Ba3Ga3SbSi2O14 in P321
functional: r²SCAN
hole self-trapping energy: 0.88 eV
depth of the self-trapped hole's level: 2.20 eV
depth of the level of a hole self-trapped on O: 2.20 eV

Ca3Ni2Ga9 in Immm, (031) surface, no spin
functional: r²SCAN
remark: perhaps lowered by a distortion
surface energy: 0.95 J/m2

Ba4HfO6 in R-3c
functional: r2SCANh
energy of formation: -3.13 eV/atom

TlIn2GaTe4 in I222
functional: G₀W₀@r2SCAN (with r2SCAN's spin-orbit coupling added)
theoretical least direct gap by G0W0 with spin-orbit coupling: 0.72 eV
theoretical excess of the least direct gap over the band gap by G0W0 with spin-orbit coupling: 0.05 eV

Fe2Pt3Al in Cmmm
functional: r²SCAN
density: 14.25 g/cm³
energy above competing phases: 27 meV/atom
cohesive energy: 5.56 eV/atom
states at Fermi level: 0.43 per eV per atom

Mg8Hg4Zn4SeS15 in Cm, (010) facet
functional: r²SCAN
remark: perhaps lowered by a distortion
surface energy: 0.78 J/m2

YCo4B in P6/mmm
functional: r²SCAN
energy of the cheapest swap of two unlike atoms: 1.65 eV

HoPt8 in I4/mmm
functional: r²SCAN
elongation of the equilibrium shape: 1.01
flatness of the equilibrium shape: 1
share of the equilibrium shape on its main form of face: 51 %
mean surface energy of the equilibrium shape: 1.71 J/m²
formation energy of a 5 nm particle: -0.265 eV per atom
sphericity of the equilibrium shape: 0.94